DFT results

Q: What does r2SCAN give for Co$_{6}$RhIr [P$\bar{6}$m2, No. 187]?
A: The elastic constant (C11) is 358 GPa, the elastic constant (C12) is 215 GPa, the elastic constant (C13) is 148 GPa, the elastic constant (C33) is 426 GPa and the elastic constant (C44) is 80.5 GPa.

Task: estimate the r2SCAN result for ordered W$_{0.8}$Mo$_{0.2}$ [I4/m, No. 87].
Answer: elastic constant (C11) 523 GPa, elastic constant (C12) 216 GPa, elastic constant (C13) 195 GPa, elastic constant (C33) 543 GPa, elastic constant (C44) 141 GPa and elastic constant (C66) 162 GPa